Simulation summary

- copper-containing Σ = 13 (431)[-111] symmetrical tilt boundary in body-centred cubic Mo, boundary loaded with 0.99 solute atoms per nm²: DFT (PBEsol) (remark: the same calculation in r2SCAN missed its lab check) solute segregation energy from its most stable site in bulk Mo to the most favourable segregation site (negative for exothermic segregation) -0.68 eV